DFT results

r2SCAN+rVV10 predicts that a surface Ir atom (bonded to H and 9 Ir, and to Si of the adsorbate; 0.2 Å above the adsorbate-free surface's top heavy atom; one of 5 alike) beside reacted trisilylamine (split into H3NSi3 (on Ir) and 6 × H (on Ir)) on bare Ir(111) (coverage 0.98 per nm²) (remark: other products may be lower) has a d(Ir–H) of 1.60 Å, a minimum Ir–Ir bond length of 2.67 Å, a largest bonded Ir–Ir distance of 2.87 Å and a bond length between surface Ir and adsorbate Si of 2.36 Å.